Simulation summary

Within MACE-MPA-0+D3(BJ) (machine-learned potential), ZnBiI [Cmcm] (-0.8% strain applied along the [001] axis) is found to have an energy relative to the unstrained cell of 0.166 meV/atom and a uniaxial stress, positive in tension of -0.195 GPa.
PdNiTe4 [P2/m] was studied in HSE06+D3(BJ), where its calculated band gap equals 0.00 eV.
copper indium oxide [Pna2_1] was studied in HSE06, where its calculated smallest direct gap equals 0.975 eV.
Within AM05, infinite-layer SrCuO2 (+3.6% strain along the [110] axis, no transverse cell relaxation) is found to have a density of states within about 0.2 eV of the Fermi level of 0.190 states/eV per atom and a mean Fermi velocity of 6.486 10⁵ m/s.
Within PBEsol, Ta3In [P4/mmm] is found to have a density of states within about 0.2 eV of the Fermi level of 0.542 states/eV per atom, a mean Fermi velocity of 3.870 10⁵ m/s, a shear modulus (Hill average) of 80.22 GPa, a Young's modulus (Hill average) of 208.0 GPa, an elastic constant C11 of 256.3 GPa and an elastic constant C12 of 152.8 GPa.
Within PET-MAD-S 1.6+D3(BJ) (machine-learned potential), ordered In0.5Ga0.5S0.5Te0.5 [P-3m1] ((0001) in-plane biaxial strain of -1.5%) is found to have a volume of 27.4 Å³/atom.
Within r2SCAN, ordered Mg0.5Zn0.5Se [R-3m] is found to have a mean electron effective mass of 0.23 m_e.
Cu2MgSiO4 [C2/m] was studied in PBEsol, where its lowest optical phonon at the zone centre (negative if imaginary) equals 115.5 cm⁻¹, its mean electronic relative permittivity equals 5.728 and its long-wavelength refractive index (mean over directions) equals 2.393.
Within HSE06, CsLiSe [P4/nmm] is found to have a calculated band gap of 3.37 eV.
2H-niobium disulfide [P6_3/mmc] was studied in LDA (VWN)+SOC, where its density of states within about 0.2 eV of the Fermi level equals 0.908 states/eV per atom.
TiZrWN3 [P-6] (on the lattice of TiNbWN3) was studied in PBEsol, where its phonon-limited resistivity at 300 K equals 28.6 μΩ cm.
Within PBEsol, K2SrCd2S4 [C2/m] is found to have a bulk modulus of 26 GPa.
half-Heusler TaPtGa was studied in PBEsol, where its Poisson's ratio (Hill average) equals 0.328, its longitudinal speed of sound in a polycrystal equals 4.624 km/s, its transverse speed of sound in a polycrystal equals 2.339 km/s and its elastic Debye temperature equals 298.2 K.
Within MACE-MPA-0 (machine-learned potential), Ag2HgSiTe4 [Pmn2_1] (remark: without LO-TO splitting) is found to have a highest zone-center phonon frequency of 299 cm-1.
Within HSEsol, Ru7Pd [Im-3m] (remark: without LO-TO splitting) is found to have a highest zone-center phonon frequency of 254 cm-1.
Within BLYP+D3(BJ), ordered In0.2Al0.8P [R3m] is found to have a volume of 21.5 Å³/atom.
Within PBEsol, CaScNi2As2 [P-3m1] (at the lattice parameters of CaYNi2As2) is found to have a density of states within about 0.2 eV of the Fermi level of 0.609 states/eV per atom, a Drude plasma energy (mean over directions) of 3.448 eV, a Drude plasma energy (in the basal plane) of 4.166 eV, a Drude plasma energy (along c) of 0.983 eV, a resistivity times mean free path, ρλ (mean over directions) of 20.34 10⁻¹⁶ Ω m² and a resistivity times mean free path, ρλ (in the basal plane) of 14.79 10⁻¹⁶ Ω m².
Within MACE-MPA-0 (machine-learned potential), TaMoIr2 [I-4m2] is found to have a bulk modulus of 279 GPa.
Ag3In3TeSe5 [Cm] was studied in PBEsol, where its formation energy equals -0.30 eV/atom.
K2Na2OSe [P4mm] was studied in HSE06, where its calculated smallest direct gap equals 2.858 eV.
Within r2SCAN, Pt2AgAu5 [I4/mmm] is found to have a formation energy of 0.00 eV/atom.
MgLaPd2Ge2 [P-3m1] was studied in vdW-DF-cx (remark: doubtful: it includes the strain energy of another functional's geometry), where its formation energy equals -0.78 eV/atom.
ScRhZn2 [I4/mmm] was studied in MS2, where its density of states within about 0.2 eV of the Fermi level equals 0.317 states/eV per atom and its mean Fermi velocity equals 7.023 10⁵ m/s.
FrRbKNaOBr2 [Imm2] was studied in LDA, where its highest zone-centre vibration of the computed cell equals 347.7 cm⁻¹ and its energy of mixing from FrRbK2OBr2 and FrRbNa2OBr2 in the I4mm structure equals -4.262 meV/atom.